Simulation summary

With PBEsol (partly with r2SCAN force constants) + T-matrix and Boltzmann transport, we obtain for In_C in 4H-silicon carbide (4H polytype, hexagonal (h) C site, charge -1, no free-carrier scattering, 1e20 defects/cm³) (remark: the same calculation in r2SCAN missed its lab check on dopants that give free carriers; from a small supercell, whose images affect the defect strongly) a mean phonon-defect scattering rate at 2 THz (mass perturbation only) of 1.5 ns⁻¹, a mean phonon-defect scattering rate at 3 THz (mass perturbation only) of 12 ns⁻¹, a mean phonon-defect scattering rate at 4 THz (mass perturbation only) of 95 ns⁻¹, a mean phonon-defect scattering rate at 6 THz (mass perturbation only) of 230 ns⁻¹, a mean phonon-defect scattering rate at 8 THz (mass perturbation only) of 71 ns⁻¹ and a mean phonon-defect scattering rate at 12 THz (mass perturbation only) of 82 ns⁻¹.